DFT (PBEsol) gives TaMnAl10 (P312) a density of states within about 0.4 eV of the Fermi level of 0.277 states/eV per atom.
vdW-DF-cx gives HfTaC2 (No. 6) a density of states within about 0.4 eV of the Fermi level of 0.252 states/eV per atom.
DFT (PBEsol) gives Ta6NbC7 (R-3m) (-1% biaxial strain in the (0001) plane) a density of states within about 0.4 eV of the Fermi level of 0.310 states/eV per atom, an energy relative to the unstrained cell of 4.624 meV/atom and a mean in-plane stress, positive in tension of -6.771 GPa.
DFT (PBE) gives Ta3Si5Ge8 (No. 25) a density of states within about 0.4 eV of the Fermi level of 0.566 states/eV per atom.
optB88-vdW predicts that FeCo6Pt7 (No. 123) (external pressure of 10 GPa) has a density of states within about 0.4 eV of the Fermi level of 1.169 states/eV per atom, a spin polarisation near the Fermi level of -53.42 % and a largest spin moment on one atom of 2.836 μB.
DFT (PBE) gives TiVCo2Si2 (No. 11) a density of states within about 0.4 eV of the Fermi level of 0.789 states/eV per atom.
PW91 predicts that ditungsten carbide (W2C) (No. 60) (+2.4% axial strain in the [001] direction) has a density of states within about 0.4 eV of the Fermi level of 0.494 states/eV per atom, an energy relative to the unstrained cell of 8.546 meV/atom and a uniaxial stress, positive in tension of 8.970 GPa.
DFT (PBE) predicts that AuAg8In2Sb (No. 38) has a density of states within about 0.4 eV of the Fermi level of 0.313 states/eV per atom.